crystal, case, theory, remark, result
"(100)-oriented germanium (2×1 surface, 1 OH + 1 H on each dimer, all OH on one side of the dimer row)", "etch step (*Ge)2(*GeH)Ge(OH) + HCl(g) → (*Ge)(*GeH)GeCl(OH) + *GeH (HCl breaking the Ge-Ge back bond), at the Ge that starts bonded to O at 1.80, Ge at 2.44, Ge at 2.45 and Ge at 2.52 Å, whose 2.45 Å bond breaks, 1.28 nm² cell", transition-state theory on rev-vdW-DF2//r2SCAN+rVV10, r2SCAN+rVV10 missed its lab check on barriers; a higher saddle may lie on the way; a lower path may exist; the saddle covers only a later part of the step, decadic logarithm of the barrier-crossing frequency per vacant site in s⁻¹ from the gas at 1 Torr and 250 °C -9.4; decadic logarithm of the barrier-crossing frequency per vacant site in s⁻¹ from the gas at 1 Torr and 600 °C -4.3
interstitial O atom in the vicinity of the a-HfO2/a-SiO2 interface, "4.0 Å into the amorphous SiO2 from interface 1, bonded to 2 O at charge +2, bonded to 3 Hf at charge -2, Fermi level at the VBM of amorphous HfO2, against O2 molecules", HSE06, one site in one model; the defect moves or rebonds away from this site; not checked against measurements, "ΔEf, charge state 0 1.47 eV"
intermediate minimum on the potential energy surface for the gas-phase ligand exchange ReF6 + TiCl4 → ReClF5 + TiCl3F, "doublet, with both the old and the new bonds", PBE0-D3(BJ)//ωB97X-D3(BJ), not checked against measurements; strong spin-orbit coupling is left out, enthalpy at 298 K with respect to the infinitely separated reactants 45.7 kJ mol⁻¹
monolayer MoS2 with an areal density of 1.4 nm⁻² of F substituted on the S sublattice, "recoil ejection of F from the surface, kick along the outward normal to the F atom, which has 3 F-Mo bonds to the surface and lies 0.27 Å below the highest atom, 1.40 nm² cell at 0 K", RPBE on r2SCAN geometries, not checked against measurements, energy required to fully detach neutral F without re-optimisation of any atomic positions 4.05 eV
Cu interface diffusion at the Ir(111) ∥ α-quartz SiO2(0001) CSL interface (O-terminated), "matched at 13:4 surface cells, rotated by 13.9°, SiO2 strained by -0.4% and -0.4%", r2SCAN, this method missed its lab check; an idealized interface, "migration energy of the Cu–vacancy pair on Ir sites along [-101] 2.34 eV; migration energy of the Cu–vacancy pair on Ir sites along [1-21] 2.34 eV; Em(Cu_i) along [-101], interstitial or interstitialcy 0.95 eV; Em(Cu_i) along [1-21], interstitial or interstitialcy 0.95 eV"
bare β-Ga2O3(010), "ordered monolayer of C6H6O (R-OH → RO* + H*, R = phenyl, H* on a surface anion), 2.91 molecules per nm², 2 per cell", rev-vdW-DF2, -, mean number of adsorbate–substrate bonds 1.5 per molecule; mean O_ads–Ga_surf bond length 1.90 Å; adsorbate–surface C–Ga bond length 2.19 Å
amorphous In-Zn oxide (In:Zn = 5:1), "O atom (neighbours In at 2.10 Å (which has 5 O), In at 2.12 Å (5 O), In at 2.30 Å (6 O), In at 2.31 Å (5 O); 2.43 Å from the defect) at an O vacancy (charge 0; the missing O was bonded to 4 In; nearest metals In at 1.9 Å, In at 2.3 Å, In at 2.5 Å, In at 2.7 Å and Zn at 3.1 Å)", LAK ΔSCF on r2SCAN geometries, not checked against measurements; a learned potential made the glass; it may ionize in a larger cell, O 1s BE shift vs. mean O BE of the defect-free film 0.03 eV
interstitial C atom close to the interface between SiO2 and 4H-SiC(1-100), "1.0 Å into the amorphous SiO2 from interface 2, bonded to 1 C + 3 Si at charge +2, bonded to 1 C + 2 Si at charge -2", r2SCAN, one site in one model; one charge is only metastable; not converged with the cell's size; its depth differs with its charge; the same calculation in HSE06 missed its lab check, E(-1/-2) − EV in terms of the 4H-SiC valence band edge 3.20 eV